Calculated properties

At the r2SCAN meta-GGA level, a Zn atom (bonded to 4 O; 3.73 Å from the defect) at interstitial H (charge -1; as a hydroxyl; nearest metals Ga at 2.5 Å, In at 2.6 Å, Zn at 2.8 Å, In at 3.0 Å and In at 3.1 Å) in InGaZnO$_{4}$ (amorphous, low density, 5.24 g/cm³) (remark: not checked against measurements; a learned potential made the glass; metals trap two of the electrons, and in HSE06 such forms are almost never as stable as charge +1; without the cell's charged background, about 0.2 eV higher per unit of positive charge; with the core hole its sign may differ) shows an initial-state chemical shift of the Zn 1s binding energy from its mean in the defect-free film of -0.29 eV and an initial-state Zn 1s core-level binding energy shift relative to the same atom in the defect-free structure of -0.05 eV.